Calculated properties

Calculations on InGaAlAsSb2 (P1, no. 1) with MS2 (remark: doubtful: it includes the strain energy of another functional's geometry) yield an energy of mixing from Ga2AlAsSb2 and In2AlAsSb2 in the Cm structure of -5.044 meV/atom.